Calculated properties

| Formula | Symmetry | Case | Method | Remark | Specific surface energy [J m⁻²] |
|---|---|---|---|---|---|
| WCr2Si6(001) slab | #21 | t_film = 12.8 Å | PBEsol | doubtful | 2.11 |